According to r2SCAN+rVV10, the reaction Ga-O + HF → Ga-F + H-O of one molecule with one Ga-O bond in amorphous InGaZnO4 (at one 1.84 Å bond picked as typical, with the attacked Ga bonded to 4 O, and the leaving O to 2 Ga and 2 In at angles of 104°, 121° and 135° to the bond, in the product) (remark: a learned potential made the glass; other bonds change too; the molecule falls apart with no barrier; the attacked bond doesn't fully break) has a distance from the attacked Ga to the leaving O of 1.89 Å, a distance from the attacked Ga to the molecule's F of 2.09 Å, a distance from the molecule's F to the transferred H of 3.28 Å and a distance from the leaving O to the transferred H of 0.97 Å. According to HSE06, a vacancy of Ga in free-standing monolayer GaS (remark: such sites, shapes and spins missed their lab check) has a net spin moment (charge +2) of 1 μB, a net spin moment (charge +1) of 0.0 μB, a net spin moment (charge 0) of 1 μB, a net spin moment (charge -1) of 0.0 μB and a net spin moment (charge -2) of 1 μB. According to RPBE, an O vacancy close to the o-Hf0.5Zr0.5O2(100)/a-SiO2 heterointerface (0.7 Å into the orthorhombic Hf0.5Zr0.5O2 from interface 1, total charge 0, reaction: the O vacancy + H2 → 2 H on its cations) (remark: one path at one site in one model; the H2 is bound to the site; a doubtful saddle; no saddle lies above both ends; more than one step, with one saddle converged; not checked against measurements) has a reverse barrier of 1.82 eV. According to r2SCAN ΔSCF on r2SCAN+rVV10 geometries, a surface Ni atom (bonded to 5 Si, and to Zr of the adsorbate; 1.3 Å below the adsorbate-free surface's top heavy atom) beside intact adsorbed ZrCl4 on bare NiSi(010), in the setting Pnma, whose b is the shortest axis (coverage 0.89 per nm²) (remark: its lab check passed, but had no case like this; the thin slab distorts; the surface is metastable, as it has a lower form; a bond of the surface opens) has a core-level Ni 2p3/2 binding-energy shift (relative to the substrate's own line) of -0.47 eV, an initial-state part of the Ni 2p3/2 shift (relative to the substrate's own line) of -0.35 eV and a final-state (screening) part of the Ni 2p3/2 shift (relative to the substrate's own line) of -0.12 eV. At the DD-r2SCAN level, the Au-H pair (Au_Si–H_i) in diamond cubic silicon (No. 227) (total spin moment of 2 μB in the 0 charge state and 1 μB in the -1 charge state) (remark: the spin is unsure; one vibration describes it poorly; such barriers missed their lab check, and real ones can be far lower) shows a Marcus capture barrier (electron capture at charge 0) of 0.18 eV. At the transition-state theory on optB88-vdW//r2SCAN+rVV10 level, the reaction [C2H5S]* + Hf(NMe2)4 → NMe2* + [C2H5S]Hf(NMe2)3 (Hf(NMe2)4 = tetrakis(dimethylamido)hafnium) at a full inhibitor layer of diethyl sulfide (bound by Et2S → C2H5S* + C2H5*; 2.5 per nm²), less one molecule per cell, on bare Ru(0001) (1.57 nm² cell, gas at 10 Pa) (remark: not checked against measurements; no saddle was found; the products lie above the transition state; with estimated vibrations) shows a log10 of the net rate per site in s⁻¹, ignoring competing reactions (150 °C) of -10.9, a log10 of the net rate per site in s⁻¹, ignoring competing reactions (250 °C) of -8.0 and a log10 of the net rate per site in s⁻¹, ignoring competing reactions (350 °C) of -6.2. According to ωB97M-V/SMD//B3LYP-D4 with 12 explicit outer waters and a learned potential's vibrations, the aqueous conversion of [Co(C6H4O2)(H2O)4] (octahedral, quartet, ligand bound by 2 phenolic O) to [Co(C6H4O2)(H2O)3] (trigonal bipyramidal, quartet, ligand bound by 2 phenolic O) (balanced by liquid water; ligand, in any protonation state: catecholate) (remark: not checked against measurements; unsure by about 10 kJ/mol) has a standard Gibbs energy change at 25 °C of 32.0 kJ/mol. At the r2SCAN with semicore states level, a Ga atom (bonded to 4 O at 1.79 to 1.98 Å) in amorphous gallium-zinc oxide (5:1 Ga:Zn) (defect-free, melt-quenched sample 1) (remark: such values missed their lab check; a learned potential made the glass) shows a quadrupole coupling C_Q of ⁷¹Ga of 29.0 MHz. According to r2SCAN+rVV10, a 5-atom Al cluster on bare WC(0001), ending in W (lowest form found, unreacted with the surface) (remark: this method missed its lab check; a larger cell may hold a lower, longer shape) has a binding energy per atom against isolated adatoms (positive if bound) of 0.99 eV, an energy to detach one atom as an isolated adatom of 1.25 eV, an energy per atom relative to the bulk metal of -0.65 eV, a binding energy per atom against free atoms (positive if bound) of 4.39 eV and an energy to split into adsorbed clusters of 3 and 2 atoms of 1.31 eV. According to ωB97X-D3(BJ), gaseous SnCl(OH)⁺ (doublet, cation of: chloro(hydroxo)tin) has a harmonic wavenumber (mode 1 of 6 in ascending order) of 130 cm-1, a harmonic wavenumber (mode 2 of 6 in ascending order) of 336 cm-1, a harmonic wavenumber (mode 3 of 6 in ascending order) of 411 cm-1, a harmonic wavenumber (mode 4 of 6 in ascending order) of 628 cm-1, a harmonic wavenumber (mode 5 of 6 in ascending order) of 797 cm-1 and a harmonic wavenumber (mode 6 of 6 in ascending order) of 3794 cm-1. According to PW6B95-D3(BJ)//ωB97X-D3(BJ), the gas-phase reaction Si(CH3)3(N(CH3)2) + Si(OH)(CH3)(OSiH3)2 → Si(CH3)(OSiH3)2(OSi(CH3)3) + HN(CH3)2 (second reactant: a molecular model of a silanol beside a methyl; surface modeled: a low-k organosilicate) (remark: not checked against measurements; part of the path wasn't followed, so the barrier may be higher) has an activation enthalpy at 298 K (from separated reactants, singlet path) of 23.7 kJ/mol. According to r2SCAN+rVV10, layered hexagonal (held flat) Ga0.75Sc0.25N with Y on 16.7% of the cation sites (stress-free, one quasi-random Ga28Sc12Y8N48 cell) has a volume per cation site of 25.05 Å³ and a c/a ratio of 1.316. At the HSE06 ΔSCF on r2SCAN+rVV10 geometries level, a surface O atom (bonded to H and Si, and to Al of the adsorbate; donating an H bond to O; 0.2 Å below the adsorbate-free surface's top heavy atom) beside intact adsorbed Al2Me6 on α-cristobalite SiO2(101) with 4.9 Q³ silanols/nm² (surface coverage 0.61 nm⁻²) (remark: its lab check passed, but had no case like this; partly dissociated, with a bond stretched by over 18%) shows a core-level O 1s binding energy (from the vacuum level of the adsorbate-free surface, calibrated to one measured line) of 539.45 eV and a core-level O 1s binding-energy shift (relative to the substrate's own line) of 1.50 eV. At the r2SCAN+rVV10 level, the reaction MoOCl4 → MoOCl3* + Cl* on hydroxylated monoclinic ZrO2(-111), with 4.5 bridging OH per nm² (1.33 nm² cell) (remark: not checked against measurements; other bonds change too) shows a reaction energy (from the separated reactants to the adsorbed products) of -2.43 eV. According to rev-vdW-DF2, Rh(CH3CH(CH2)CH3) adsorbed on Al/Rh-terminated RhAl(110) has a shortest bond from adsorbate Rh to surface Al of 2.37 Å, a shortest bond from adsorbate Rh to surface Rh of 2.62 Å, a longest Rh-C bond length within the adsorbate of 2.35 Å, a longest C-C bond length within the adsorbate of 1.53 Å, a Rh-H bond length within the adsorbate of 1.80 Å and a C-H bond length within the adsorbate of 1.23 Å. According to PBE0-D3(BJ)/SMD//B3LYP-D4, the reaction between H3PO4 and Al(OH)2(SbH2)(H2O) in aqueous solution giving P(O)(OH)2(OAl(OH)2(H2O)) and SbH3 (1 M undissociated species in pure water, implicit solvent only) (remark: checked against only a few measurements) has a Gibbs energy of reaction at 25 °C of -113.1 kJ/mol.